Zr6RuSn2 (P-62m) was studied in DFT-r2SCAN, where its computed band gap equals 0.00 eV. Within r²SCAN+U shifted to the HSE06 gap, CoGa2O4 (P4_122, tetragonal) is found to have a refractive index at long wavelengths of 1.95, an electronic permittivity of 3.80, a refractive index at 589 nm of 1.99, a birefringence at long wavelengths of 0.011, a birefringence at 589 nm of 0.013 and a Abbe number of 33. As measured, CoGa2O4 (spinel, Fd-3m) has a refractive index of 1.98 (single crystal, at 800 nm, ellipsometry). Within DFT-r2SCAN, Cu4AgAu3 (I4/mmm, tetragonal) is found to have a bulk modulus of 149 GPa. Within r²SCAN+rVV10 shifted to the HSE06 gap, Rb3Pb2Br3Cl4 (Imm2, orthorhombic) is found to have a refractive index at 589 nm (along a) of 2.08, a refractive index at 589 nm (along b) of 1.94 and a refractive index at 589 nm (along c) of 1.91. Within DFT-r2SCAN, Sc2Rh5Sb (Pbam, orthorhombic) is found to have a formation energy of -0.86 eV per atom. TaPd9Sb2 (P4/mmm) was studied in DFT-r2SCAN, where its mean interband ε2 from 800 to 2500 nm equals 37. KLu(SO4)2 (R-3, rhombohedral) was studied in DFT-r2SCAN, where its quadrupole coupling size (Lu) equals 360 MHz, its highest NQR line (Lu) equals 77.2 MHz, its field gradient Vzz (S) equals -3.29 ×10²¹ V/m², its field gradient's asymmetry (S) equals 0.00, its quadrupole coupling size (S) equals 5.53 MHz and its highest NQR line (S) equals 2.76 MHz. U2SeS (R-3m, rhombohedral) was studied in DFT-r2SCAN, where its sizes of spin moments (with spin-orbit coupling, U) equals 2.27 μB. Within r²SCAN+rVV10, RbAm2SbS8 (Cm, monoclinic) is found to have a states at Fermi level with spin-orbit coupling of 0.29 per eV per atom. GaAl2Te3 (C2/m, monoclinic) was studied in r²SCAN+rVV10, where its electron mass within layers equals 0.44 m_e, its electron density of states mass equals 1.1 m_e, its effective density of conduction states at 300 K equals 2.8e+19 per cm³, its distance to the next conduction band equals 0.00 eV, its hole mass equals 0.85 m_e and its hole mass within layers equals 1.1 m_e. Within DFT-r2SCAN, Y2Ru5GeSi2 (P4/mbm) is found to have a permittivity at 633 nm (ε1) of 9.6 and a permittivity at 633 nm (ε2) of 16. La2AlGe6 (C2/m, monoclinic) was studied in DFT-r2SCAN, where its electrons per atom (filled shells, La 5d) equals 2.2, its band centre from the Fermi level (filled shells, La 5d) equals -2.86 eV, its electrons per atom (filled shells, La 4f) equals 0.2, its band centre from the Fermi level (filled shells, La 4f) equals -1.79 eV, its electrons per atom (filled shells, Al 3p) equals 1.9 and its band centre from the Fermi level (filled shells, Al 3p) equals -4.77 eV. Within DFT-r2SCAN, AgZn6Ga8 (R-3, rhombohedral) is found to have a permittivity at 633 nm (ε1) of -35 and a permittivity at 633 nm (ε2) of 36. BaAl4As2O12 (I4/m, tetragonal) was studied in DFT-r2SCAN, where its electrons per atom (filled shells, As 4p) equals 1.2, its band centre from the valence band top (filled shells, As 4p) equals -5.56 eV, its electrons per atom (filled shells, O 2p) equals 5.1 and its band centre from the valence band top (filled shells, O 2p) equals -2.78 eV. Fe3CuSb12 (R-3) was studied in DFT-r2SCAN, where its elastic constant (C11) equals 147 GPa, its elastic constant (C12) equals 41.2 GPa, its elastic constant (C13) equals 49.1 GPa, its elastic constant (C33) equals 146 GPa, its elastic constant (C44) equals 63.5 GPa and its elastic constant (C14) equals -10.2 GPa. Within r²SCAN+U, MgZnMnF6 (P-31c, trigonal) is found to have an energy above hull of 19 meV/atom and a density of 4.07 g/cm³.